Computed values

At the r²SCAN+U level, tetragonal Mg6MnO8V (P4/mmm) shows a mean vibrational wavenumber of the Mg sublattice of 333 cm⁻¹, a mean vibrational wavenumber of the Mn sublattice of 221 cm⁻¹, a mean vibrational wavenumber of the V sublattice of 280 cm⁻¹ and a mean vibrational wavenumber of the O sublattice of 431 cm⁻¹.